| crystal | symmetry | case | functional | result |
|---|---|---|---|---|
| CuFe5N4 | P4/mmm, #123 | - | r2SCAN meta-GGA | density 6.69 g/cm³; energy above competing phases 176 meV/atom; cohesive energy 4.59 eV/atom; states at Fermi level 0.63 per eV per atom |
| NiPd2F6 | P2_1/c, #14 | - | r2SCAN+U+rVV10 | magnetic moment 0.00 μB/atom |
| MnAl2VS5 | P2/m, #10 | - | r2SCAN meta-GGA | shear modulus 20 GPa; Young's modulus 49 GPa |
| Y4B | P2/m, #10 | - | r2SCAN meta-GGA | density 4.38 g/cm³; energy above competing phases 40 meV/atom; cohesive energy 4.68 eV/atom; states at Fermi level 0.78 per eV per atom |
| CaAg4O3 | P-3m1, #164 | - | r2SCAN meta-GGA | volume 14.3 Å³/atom |
| MgAu2S2 | P41212 | - | r2SCAN+rVV10 | formation energy -0.67 eV/atom |
| BaYGaO4 | Pnma, #62 | no spin | r2SCAN+U | density 6.31 g/cm³ |
| La2MgO4 | C2/m, #12 | - | r2SCAN meta-GGA | magnetic moment 0.00 μB/atom |